First-principles data

sulvanite Cu3NbTe4 (P-43m), temperature: 600, bands: hse06, carriers: electrons, doping: 19
functional: phonons at Γ and the response to a field (r2SCAN)
static dielectric constant εs (AMSET input): 9.3
effective phonon energy for polar optical scattering: 17 meV